Simulation summary

the reactant complex of the gas-phase protolysis TaH3Cp2 + HCOOH → TaH2(HCOO)Cp2 + H2 (spin multiplicity 1) was studied in ωB97M-V//ωB97X-D3(BJ) (remark: not checked against measurements), where its enthalpy at 298 K with respect to the infinitely separated reactants equals -38.3 kJ mol⁻¹.